{"formula": "ZrTiSi2", "sg": "P21/m", "case": "neutral Si vacancy (next to 2 Si, 3 Ti and 4 Zr), 32-atom cell", "xc": "PBEsol", "mean outward shift of the defect site's first shell of neighbours [Å]": -0.019, "largest shift of a host atom [Å]": 0.106}
{"formula": "ordered Hf0.5Ti0.5O2", "sg": "Cm", "case": "neutral Hf-site vacancy (V_Hf) (site 2 of 2), 36-atom cell", "xc": "PBE", "mean outward shift of the defect site's first shell of neighbours [Å]": 0.101, "largest shift of a host atom [Å]": 0.370}